DFT results

In3Al2PSb4 (space group Cm), (010) surface, slab thickness = 8.8 Å by DFT (r2SCAN) => surface energy 0.49 J/m2
Ta2Rh3 (space group Fdd2), (010) surface, slab thickness = 9.8 Å by DFT (r2SCAN) => surface energy 2.88 J/m2
AgInTe2 (space group Pna2_1), (010) surface, slab thickness = 9.1 Å by hybrid DFT (HSE06) => surface energy 0.22 J/m2
In2V2O7 (space group C2/m), (110) surface, slab thickness = 10.3 Å by DFT (r2SCAN) => surface energy 1.11 J/m2
Nb6FeAs2 (space group P-62m), (10-10) surface, slab thickness = 18.3 Å by r²SCAN-L (remark: doubtful: it includes the strain energy of another functional's geometry) => surface energy 1.62 J/m2
tetragonal CeNbO4, (001) surface, slab thickness = 5.6 Å by PBEsol+SOC => surface energy 0.75 J/m2
Hf5Ga (space group Cmmm), (010) surface, slab thickness = 19.6 Å by r²SCAN+SOC (remark: doubtful: it includes the strain energy of another functional's geometry) => surface energy 2.09 J/m2
Ba2V2O7 (space group C2/m), (110) surface, slab thickness = 12.3 Å by DFT (r2SCAN) (remark: doubtful: the cells may differ in a second way, such as a distortion that only some of them made, so their differences needn't come from the stated change) => surface energy 0.40 J/m2
Ba2AuCu (space group R3m), (11-20) surface, 6.8 Å film by hybrid DFT (HSE06) (remark: doubtful: it includes the strain energy of another functional's geometry) => surface energy 0.48 J/m2
Sc2Te (space group C2/m), (100) surface, slab thickness = 7.5 Å by DFT (r2SCAN) (remark: doubtful: it includes the strain energy of another functional's geometry) => surface energy 0.62 J/m2
AgCdAlTe3 (space group Cm), (010) surface, 6.6 Å film by HISS+SOC (remark: doubtful: it includes the strain energy of another functional's geometry) => surface energy 0.30 J/m2
Ga2Al2P3As (space group P3m1), (11-20) surface, slab thickness = 5.8 Å by hybrid DFT (HSE06) => surface energy 0.83 J/m2
SnBiSe3 (space group P2_1/m), (010) surface, slab thickness = 4.0 Å by DFT (r2SCAN) => surface energy 0.26 J/m2
Hf2ZnC (space group P63/mmc), (10-10) surface, 11.2 Å film by PET-MAD-S 1.6 (machine-learned potential) => surface energy 2.42 J/m2
MgCdZnSe3 (space group P6_3mc), (10-10) surface, slab thickness = 7.2 Å by DFT (PBEsol) => surface energy 0.34 J/m2
Na3ScBr6 (space group P-31c), (0001) surface, slab thickness = 19.4 Å by DFT (r2SCAN) (remark: doubtful: it includes the strain energy of another functional's geometry) => surface energy 0.09 J/m2
BeZn3Se4 (space group I-42m), (100) surface, slab thickness = 5.5 Å by hybrid DFT (HSE06) => surface energy 1.09 J/m2
FeB-type LaSi (space group Pnma), (001) surface, 6.0 Å film by DFT (PBEsol) => surface energy 1.11 J/m2
Na2InGaSe4 (space group I-4), (100) surface, slab thickness = 13.4 Å by hybrid DFT (HSE06) => surface energy 0.41 J/m2
InGa4P2As3 (space group I-4m2), (100) surface, slab thickness = 4.0 Å by PET-OMat-S (machine-learned potential) => surface energy 0.47 J/m2
Ti3Ge2 (space group P4/mbm), (100) surface, slab thickness = 13.5 Å by DFT (r2SCAN) => surface energy 2.38 J/m2
ScCu4P2 (space group R-3m), (11-20) surface, slab thickness = 3.9 Å by MACE-MPA-0 (machine-learned potential) => surface energy 0.88 J/m2
GaTaO4 (space group C2/m), (100) surface, 18.0 Å film by MACE-MPA-0 (machine-learned potential) => surface energy 1.52 J/m2
ordered Mg0.8Zn0.2Y (space group P4/mmm), (101) surface, slab thickness = 10.8 Å by hybrid DFT (HSE06) (remark: doubtful: it includes the strain energy of another functional's geometry) => surface energy 1.10 J/m2
CaAu2Al (space group Pnma), (100) surface, slab thickness = 7.5 Å by DFT (PBEsol) => surface energy 1.26 J/m2
KPbF2Br (space group Cmcm), (100) surface, slab thickness = 8.9 Å by vdW-DF-cx (remark: doubtful: it includes the strain energy of another functional's geometry) => surface energy 0.50 J/m2
Ca4Rh2Zn3 (space group C2/m), (001) surface, slab thickness = 13.1 Å by DFT-LDA (remark: doubtful: it includes the strain energy of another functional's geometry) => surface energy 0.80 J/m2
Pt2AgB (space group P2_1/m), (100) surface, slab thickness = 11.2 Å by PET-OMat-S (machine-learned potential) => surface energy 1.22 J/m2
Pt3AgCu8 (space group C2/m), (001) surface, slab thickness = 19.2 Å by PET-OMat-S (machine-learned potential) (remark: doubtful: the cells may differ in a second way, such as a distortion that only some of them made, so their differences needn't come from the stated change) => surface energy 1.48 J/m2
Ta2TiSiC4 (space group P3m1), (11-20) surface, slab thickness = 4.9 Å by hybrid DFT (HSE06) (remark: doubtful: it includes the strain energy of another functional's geometry) => surface energy 2.00 J/m2
Yb5Si3 (space group P6_3/mcm), (10-11) surface, slab thickness = 11.9 Å by MS-PBEl (remark: doubtful: it includes the strain energy of another functional's geometry) => surface energy 0.58 J/m2
V2MoSi (space group Ama2), (110) surface, slab thickness = 5.8 Å by DFT (r2SCAN) => surface energy 2.88 J/m2